{"formula": "tetragonal perovskite BaTiO3", "case": "point defect Au_Ba, with the pure elements as reservoirs", "xc": "r2SCAN with HSE06 band edges", "remark": "the perfect host is probably unstable at 0 K; not checked against measurements", "defect formation energy at mid-gap [eV]": 8.26, "stable charge state q at midgap EF [e]": 1}
{"formula": "TiO2(101) (anatase, clean surface)", "case": "N atom (bonded to 2 H and N; donating 2 H bonds to O) of intact adsorbed N2H4, coverage 0.86 per nm²", "xc": "r2SCAN ΔSCF on r2SCAN+rVV10 geometries", "N 1s core ionization energy (relative to the vacuum level of the surface with no adsorbate, calibrated using one experimental peak) [eV]": 405.08}
{"formula": "Cr adatom on Ag(111)", "xc": "transition-state theory on r2SCAN+rVV10", "remark": "this method missed its lab check on barriers; only a scale, as the barrier is under 3 kT", "jump rate per path along the easiest diffusion direction at 25 °C [s⁻¹]": 3.2e+11, "jump rate per path along the easiest diffusion direction at 100 °C [s⁻¹]": 4.4e+11, "jump rate per path along the easiest diffusion direction at 250 °C [s⁻¹]": 6.4e+11, "jump rate per path along the easiest diffusion direction at 400 °C [s⁻¹]": 7.8e+11}
{"formula": "a-In-Zn-O (cation ratio In:Zn = 1:5)", "case": "O atom (bonded to 1 In and 3 Zn; 3.78 Å from the defect) at an O vacancy holding one H (charge -1; as H on metal; the missing O was bonded to 1 In and 3 Zn; nearest metals Zn at 1.7 Å, Zn at 1.9 Å, In at 2.1 Å, Zn at 2.6 Å and Zn at 2.9 Å)", "xc": "HSE06 on r2SCAN geometries", "remark": "such values missed their lab check; a learned potential made the glass; it may ionize in a larger cell; metals trap two of the electrons, and in HSE06 such forms are almost never as stable as charge +1", "¹⁷O C_Q [MHz]": 1.81}
{"formula": "the aqueous cleavage of the Si-N bond of SiF3-N(SiH3)2 (a cluster model of silicon nitride) by HF", "case": "6 further explicit waters, etchant at 1 mol/L, associative path", "xc": "LC-ωPBE-D3(BJ)/SMD//B3LYP-D4", "remark": "this method missed its lab check; ωB97M-V's Si-N barriers are far below those from measured etch rates", "maximum Gibbs energy rise from the reactants or any minimum to a later transition state at 25 °C [kJ/mol]": 33.8, "log₁₀(k_TST/s⁻¹) per bond (25 °C, [etchant] = 1 M)": 6.9}
{"formula": "TiTaN2", "sg": "No. 141", "case": "vacancy-assisted diffusion of substitutional Pt on N sites, an ordered alloy", "xc": "optB86b-vdW on r2SCAN geometries", "remark": "not checked against measurements", "Eb(solute–vacancy), with Eb > 0 for attraction [eV]": 0.56}
{"formula": "wurtzite AlN", "sg": "No. 186", "case": "Sc_Al-Ti_Al associate, charge -1, spin 1, about Cs symmetry, nucleus: Al with 4 N at 1.85 to 1.92 Å, 3.27 Å from the atom with the most spin, mean of 2 alike", "xc": "PBEsol on HSE06 geometries", "aluminum-27 nuclear quadrupole coupling eQV_zz/h [MHz]": -4.36, "net unpaired spin inside the atomic Voronoi polyhedron [electrons]": 0.007}
{"formula": "a-In-Ga-O (cation ratio In:Ga = 2:1)", "case": "O atom (bonded to 3 In and 1 Ga; 3.66 Å from the defect) at interstitial H (charge +1; as a hydroxyl; nearest metals In at 2.3 Å, In at 2.6 Å, In at 2.7 Å, In at 2.7 Å and Ga at 3.0 Å)", "xc": "LAK on r2SCAN geometries", "remark": "such values missed their lab check; a learned potential made the glass; the sign means little, as η is near 1", "¹⁷O C_Q [MHz]": -2.90}
{"formula": "zinc-blende GaAs", "case": "Cu_Ga-Si_Ga associate, charge -1, atom: As with 1 Cu at 2.37 Å, 1 Si at 2.37 Å and 2 Ga at 2.46 Å, 2.4 Å from the defect", "xc": "r²SCAN", "ground-state partial charge on arsenic from Bader analysis [e]": -0.66, "Δq_Bader(As) relative to the pristine bulk [e]": 0.01}
{"formula": "Cl_O defect in a-Ga-Zn-O (Ga/Zn = 2/1)", "case": "mean over sites", "xc": "DD-PBE0", "remark": "a learned potential made the glass; not checked against measurements", "ΔE for filling V_O with ½Cl2 (q = 0 → +1, EF = E_CBM, negative if favorable) [eV]": -0.99, "ΔE for filling V_O with ½Cl2 (q = +2 → +1, EF = E_CBM, negative if favorable) [eV]": -3.07}
{"formula": "amorphous form of ZrF4", "case": "ligand transfer F* + AlCl(CH3)2 → Cl* + AlF(CH3)2, which hands Cl to a top Zr atom (originally bonded to 6 F), 1.39 nm² cell", "xc": "transition-state theory on RPBE//r2SCAN+rVV10", "remark": "r2SCAN+rVV10 missed its lab check on barriers; a higher saddle may lie on the way; a lower path may exist; one site of one small amorphous model; the products lie above the transition state", "log10 of the rate coefficient in s⁻¹ for crossing the activation barrier from the adsorbed state, 150 °C": 11.2}
{"formula": "hydroxylated α-Al2O3(0001), with 15.3 bridging OH per nm²", "case": "Ga atom (in C2H5Ga; bonded to C, and to 3 O of the surface) of the adsorbed product of the step O-H* + O-GaEt2* → (O)2GaEt* + C2H6 (earlier: GaEt3 binds at O-H and loses Et as C2H6), coverage 0.73 per nm²", "xc": "HSE06 ΔSCF on r2SCAN+rVV10 geometries", "remark": "its lab check passed, but had no case like this; its calibration, in a metal, may not carry over; the product may have lower forms", "Ga 2p3/2 core ionization energy (relative to the vacuum level of the surface with no adsorbate, calibrated using one experimental peak) [eV]": 1121.03}
{"formula": "o-HfO2", "sg": "No. 29", "case": "F_O-F_O associate, charge -1, spin 1/2, on the O site with 3 Hf at a mean 2.10 Å and the O site with 4 Hf at a mean 2.18 Å, about C1 symmetry, nucleus: Hf with 5 O at 2.10 to 2.21 Å and 2 F at 2.12 to 2.20 Å, 3.44 Å from the atom with the most spin", "xc": "PBEsol on HSE06 geometries", "remark": "hardly checked against measurements for such a metal; this charge is never the stable one; the electron may be partly the host's own; the orbital term is left out, and may be large; the isotropic part lacks core polarization", "isotropic component of the ¹⁷⁷Hf hyperfine tensor [MHz]": 32.4, "axial part (A∥ − A_iso)/2 of the ¹⁷⁷Hf hyperfine tensor [MHz]": -3.71}
{"formula": "reaction Rh(C2H4)2(Cp)* → Rh(C2H4)2* + (Cp)* on Rh(111) precovered with 5.1 H per nm²", "case": "1.57 nm² cell", "xc": "harmonic transition-state theory on optB88-vdW//rev-vdW-DF2", "remark": "the same calculation in rev-vdW-DF2 missed its lab check on clean surfaces' barriers; the path may rise further; only an estimate, as no saddle converged; may be too fast, as any rise to the separated fragments isn't counted", "log10 k_fwd (s⁻¹) at 200 °C": 6.1, "log10 k_fwd (s⁻¹) at 300 °C": 7.2, "log10 k_fwd (s⁻¹) at 400 °C": 8.0}
{"formula": "Pca2₁ HfO2 with 6.25% Ti on the cation sites", "case": "clamped to the polar phase's (111) plane at -2% biaxial strain, in its own lowest orientation, one quasi-random Hf30Ti2O64 cell", "xc": "r2SCAN+rVV10", "crystal volume per cation-sublattice site [Å³]": 32.03, "average in-plane normal stress, (σ1 + σ2)/2, tension positive [GPa]": -8.9}
{"formula": "reaction Ti(cyclo[CCHCHCHCH])(Cp)* → Ti(Cp)* + cyclo[CCHCHCHCH]* on Si/Ti-terminated C54-TiSi2(131) (axes a < b < c)", "xc": "harmonic transition-state theory on RPBE//rev-vdW-DF2", "remark": "an adsorbate's ring lies on the surface, and has nearly left its metal; the saddle has no imaginary mode on a rigid slab", "log10 k_fwd (s⁻¹) at 200 °C": 7.7, "log10 k_fwd (s⁻¹) at 300 °C": 8.6, "log10 k_fwd (s⁻¹) at 400 °C": 9.2}
{"formula": "a-In-Zn-O (cation ratio In:Zn = 2:1)", "case": "O atom (bonded to 3 In and 1 Zn at 1.98 to 2.19 Å), defect-free, quenched sample 6", "xc": "r2SCAN with semicore states", "remark": "such values missed their lab check; a learned potential made the glass", "¹⁷O C_Q [MHz]": 3.58}
{"formula": "diamond-cubic Ge", "case": "v_Ge-O_i associate, net spin 1 μB at charge -1 and 0 μB at charge -2", "xc": "HSE", "remark": "such values missed their lab check", "luminescence band width at 0 K for capture of a hole by the defect with charge -2 [eV]": 0.09}
{"formula": "wurtzite BeO", "case": "point defect Ta_i", "xc": "r2SCAN with HSE06 band edges", "remark": "a lower state may be missing; spin-orbit coupling matters here, and is left out; less sure for a partly filled d or f shell; a charge may not be stable; the host's gap may be too narrow; the guest may have taken a host atom's site", "donor level (+1/0) above Ev [eV]": 6.97, "donor level (+1/0) below Ec [eV]": 2.60}
{"formula": "HfN", "sg": "Fm-3m", "case": "Br trapped at a vacancy of Hf, Br next to 6 N and 4 Hf", "xc": "r2SCAN+rVV10 on rescaled r2SCAN geometries", "remark": "not checked against measurements; the small cell strains the interstitial, raising its energy", "ZPE-uncorrected E_bind(Br_i–vacancy) with attraction taken as positive [eV]": 5.26, "Eb(Br–vacancy) for interstitial Br (positive = bound, incl. r²SCAN ZPE) [eV]": 5.27}
{"formula": "HF2⁻-mediated Al–N bond scission in the AlN model cluster Al(NH2)2(NH3)-NHAl(NH2)2(NH3) in water", "case": "3 further explicit waters, etchant at 1 mol/L, a path on which the metal first binds the new group", "xc": "ωB97M-V/SMD//B3LYP-D4", "remark": "this method missed its lab check; the change with temperature is unreliable; the metal has fewer neighbors than in many solids, so may react far more easily than its film; the metal may hold too few waters; ωB97M-V's barriers on metals are below measured ones; forms with a further bridge, which can be much lower, were left out", "maximum Gibbs energy rise from the reactants or any minimum to a later transition state at 80 °C [kJ/mol]": 43.6, "log₁₀(k_TST/s⁻¹) per bond (80 °C, [etchant] = 1 M)": 6.4}
{"formula": "the first transition state in the aqueous cleavage of the Ge-O bond of GeH(SiH3)2-OH (a cluster model of SiGe) by water", "case": "3 further explicit waters, in pure water, associative path; at this point: Ge-O forms and 2 H transfers", "xc": "B3LYP-D4/C-PCM", "Ge–O(leaving group) distance [Å]": 2.091, "unsigned wavenumber of the imaginary mode [1/cm]": 230, "r(Ge–O, forming) [Å]": 2.300, "attack angle relative to the bond to the leaving group [degrees]": 167}
{"formula": "Ge4SeS3", "sg": "No. 2", "case": "point defect Al_i, an ordered alloy, with the pure elements as reservoirs", "xc": "HSE", "remark": "a lower state may be missing; not checked against measurements", "defect formation energy at mid-gap [eV]": 0.52, "stable charge state q at midgap EF [e]": 1, "formation energy in the +3 charge state with the Fermi level at the valence band maximum [eV]": -1.26, "formation energy in the +1 charge state with the Fermi level at the valence band maximum [eV]": -0.29}
{"formula": "cubic BN (F-43m) with Se at 6.25% of the N positions and a dopant density of 5.3 × 10²¹ /cm³", "case": "periodic array of neutral dopants, at the undoped r2SCAN lattice, no spin-orbit coupling", "xc": "TASK on r2SCAN geometries", "remark": "not checked against measurements; the Fermi level is uncertain", "Fermi level position above the CBM [eV]": 1.036}